Calculated properties

Calculations on the N–N complex (N_O–N_O) in HfO2 (Pca2_1) (q = +1, S = 1/2, 3-fold and 3-fold coordinated O sites with mean Hf–O distances of 2.10 and 2.10 Å, approximate C1 symmetry) with DD-PBE0 on HSE06 geometries (remark: the electron may be partly the host's own) yield a net spin on all the Hf atoms of 0.08 electrons, a net spin on all the N atoms of 0.84 electrons and a net spin on all the O atoms of 0.08 electrons.
With HSE06 hybrid DFT, we obtain for the vacancy–Hf complex (V_O–Hf_La) in A-type La2O3 (charge -3, spin 1, on the O site with 4 La at a mean 2.39 Å, about Cs symmetry) (remark: the ground state is unsure) a net spin on all the Hf atoms of 0.10 electrons, a net spin on all the La atoms of 1.32 electrons and a net spin on all the O atoms of 0.58 electrons.